Computed values

We ran r2SCAN on Bi6TeO12 (#148) and found that its elastic stiffness constant C15 is -6.9 GPa. We ran r2SCAN on SrMgIrZn (#160) and found that its elastic stiffness constant C11 is 118 GPa, its elastic stiffness constant C12 is 62.0 GPa, its elastic stiffness constant C13 is 32.6 GPa, its elastic stiffness constant C33 is 62.1 GPa, its elastic stiffness constant C44 is 16.9 GPa and its elastic stiffness constant C14 is -0.2 GPa.